ordered GeTe₀.₇₅Se₀.₂₅ (space group R3m, No. 160)
functional: DFT (r2SCAN)
transverse sound velocity vt of the polycrystalline aggregate: 1.999 km/s
Debye temperature derived from elastic moduli: 219.4 K